compound & space group & case & method & remark & result \\
\hline
Sc$_2$Ni$_2$Ge$_3$ & #63 & (001)-plane biaxial strain: -1% & HSE06 hybrid DFT & - & average DOS within approximately ±0.4 eV of the Fermi level 0.333 states/eV per atom \\
MgZnHg$_2$Te$_4$ & #121 & (001)-plane biaxial strain: +3% & HSE06 hybrid DFT & - & V/N 33.9 Å^3/atom \\
Sr2FePtO6 & R-3 & - & SevenNet-0 (machine-learned potential) & - & V/N 12.6 Å^3/atom \\
BaBi$_2$O$_4$ & #227 & at the lattice parameters of BaLu$_2$O$_4$ & TASK & - & hole effective mass m$_h$* harmonically averaged over directions 2.131 m_0 \\
Al₂Mn₂Y & #139 & - & r2SCAN meta-GGA & not the ground state; doubtful & heat of formation -0.26 eV atom⁻¹ \\
Hf5Ru3 & P4/mmm & - & HISS & without LO-TO splitting & highest phonon wavenumber at q = 0 (without LO–TO splitting) 222 cm-1 \\
TiTaNbCo & F-43m & - & TM & - & average DOS within approximately ±0.2 eV of the Fermi level 1.040 states/eV per atom \\
CdHg$_3$Zn$_3$Te$_7$ & #160 & (0001)-plane biaxial strain: -2.4% & Stillinger-Weber (force field) & - & energy difference ΔE with respect to the unstrained lattice 9.528 meV atom⁻¹; mean in-plane normal stress in the tension-positive convention -2.000 GPa \\